Computed values

We ran r2SCAN+rVV10 on the reaction NH3(g) → NH2* + H* (dissociative adsorption; NH2 goes to the Ge atom and H to the Sn atom) at the two atoms of one dimer (bare Ge and bare Sn) on H-terminated Ge(001)-(2×1) except at the reaction site (2.56 nm² surface cell) and found that its length of the new N-Ge bond in the product is 1.86 Å and its length of the new H-Sn bond in the product is 1.72 Å.